{"formula": "syngenite (K2Ca(SO4)2·H2O)", "xc": "r²SCAN+rVV10", "G [GPa]": 20, "Young's modulus [GPa]": 52}
{"formula": "CuAs2", "sg": "P2_1/c", "xc": "DFT (r2SCAN)", "G [GPa]": 41, "Young's modulus [GPa]": 104}
{"formula": "Os2HfSi", "sg": "Fm-3m", "xc": "r²SCAN+rVV10", "G [GPa]": 123, "Young's modulus [GPa]": 321}
{"formula": "C40 VSi2", "xc": "DFT (r2SCAN)", "G [GPa]": 162.8, "Young's modulus [GPa]": 379, "measured": "shear modulus = 142 GPa, Young's modulus = 331 GPa"}